Simulation summary

YB12/6H-SiC (000-1) contact by r2SCAN with HSE06 band edges (remark: this method failed its lab check) => Schottky barrier Φ_n 1.38 eV, Schottky barrier Φ_p 1.53 eV
HfGa2/4H-SiC (000-1) contact by r2SCAN with HSE06 band edges (remark: this method failed its lab check) => Schottky barrier Φ_n 1.54 eV, Schottky barrier Φ_p 1.60 eV
NiAs-type RhTe (10-10)/orthorhombic PbZrO3 (001) stack by r2SCAN+rVV10 with HSE06 band edges (remark: this method failed a lab check: a barrier's change between two metals on one substrate) => Schottky barrier Φ_n 2.28 eV, Schottky barrier Φ_p 1.25 eV
Ag(111) on ZrO2-ended BaZrO3(001) (cubic perovskite structure) by r2SCAN+rVV10 with HSE06 band edges => Schottky barrier Φ_n 1.80 eV